DFT results

cubic La4MgIn12 in Im-3m, #229; r2SCAN; bulk modulus B0 55 GPa
hexagonal Hf4GaPN2 in P-6m2, #187; r2SCAN; imaginary part of the interband dielectric function at 3 eV 20; imaginary part of the interband dielectric function at 5 eV 6.4
monoclinic Sr2YWO6 in C2/m, #12; HSE06; calculated minimum vertical gap between the valence and conduction bands 1.31 eV
Sc4C2BiSb in P-6m2; r2SCAN (remark: metallic, and in good metals electrons carry most of the heat); B/G 1.76; speed of sound (longitudinal) 5.43 km s⁻¹; transverse acoustic velocity 3.09 km s⁻¹; average sound velocity 3.44 km s⁻¹; characteristic Debye temperature Θ 387 K; κL,min 0.93 W m-1 K-1